formula	case	theory	remark	C_Q(⁷¹Ga) [MHz]	EFG tensor asymmetry
InGaZnO₄ in the amorphous state	Ga atom (with a share of the trapped electrons; neighbours O at 1.89, 1.93 and 1.93 Å; nearest metal In at 2.64 Å; 3.13 Å from the defect) at interstitial H (charge -1; as a hydroxyl; nearest metals Ga at 2.4 Å, Zn at 2.6 Å, In at 2.8 Å, Ga at 3.1 Å and Zn at 3.3 Å)	r2SCAN meta-GGA	such values missed their lab check; a learned potential made the glass; metals trap two of the electrons, and in HSE06 such forms are almost never as stable as charge +1; includes a lasting rearrangement of the glass	-19.6	0.57